First-principles data

According to HSE, beta-Cd₃TeO₆ has a total magnetic moment per atom of 0.00 μB per atom.

According to r2SCAN+rVV10, Ca₄Se₃S (space group Pm3̄m, no. 221) has a total magnetic moment per atom of 0.00 μB per atom.

At the r2SCAN+rVV10 level, Ba₃Sr₆In₂As₆Te₃ (space group Aem2, no. 39) shows a total magnetic moment per atom of 0.00 μB per atom.

According to GGA-PBEsol, IrPd₂BiSbTe (space group Pnma, no. 62) has a total magnetic moment per atom of 0.00 μB per atom.

According to r²SCAN, Ta₁₈N₁₇ (space group P6̄m2, no. 187) (remark: the magnetic order is undecided) has a total magnetic moment per atom of 0.02 μB per atom.

At the r²SCAN level, Ti3C2N (space group P4/nmm) shows a total magnetic moment per atom of 0.00 μB per atom.

According to r2SCAN+U, Cu₃Ge₂Nb₂O₁₂ (space group Pn3̄, no. 201) has a total magnetic moment per atom of 0.00 μB per atom.

According to r²SCAN, Mn3Pt (space group P-4m2) has a total magnetic moment per atom of 0.00 μB per atom.

According to r²SCAN, Dy₂Au₂Sn (space group P4₂/mnm, no. 136) (remark: 4f moments left out) has a total magnetic moment per atom of 0.00 μB per atom.

At the r²SCAN level, Ca3Ag2Ga9 (space group Immm) shows a total magnetic moment per atom of 0.00 μB per atom.

At the r²SCAN level, Zr16TlPbC8Te6 (space group Amm2) shows a total magnetic moment per atom of 0.00 μB per atom.

At the r²SCAN level, MgHfZr₂N₄ (space group P4₂/mmc, no. 131) shows a total magnetic moment per atom of 0.00 μB per atom.

According to r2SCAN+U, Cs2NaCrF6 (space group R-3m) (remark: the magnetic order is undecided) has a total magnetic moment per atom of 0.30 μB per atom.

According to r²SCAN, Y₅GaSiS₃ (space group Cm, no. 8) has a total magnetic moment per atom of 0.00 μB per atom.

According to r²SCAN, HfNi₅Pt₅ZnAl₈ (space group I4̄, no. 82) has a total magnetic moment per atom of 0.00 μB per atom.

According to r²SCAN, VPd₂ (space group Immm, no. 71) has a total magnetic moment per atom of 0.00 μB per atom.